First-principles data

At the r2SCAN level, a Mn atom occupying a Ti lattice site in TiPtSi (space group F-43m) (with 25% manganese) shows a net magnetic moment of the simulation cell (spin only) of 3 μB and a largest local spin magnetic moment μ_spin of 3.886 μB.
At the PBEsol level, PdNi (space group P-3m1) shows a computed VBM–CBM gap of 0.0 eV.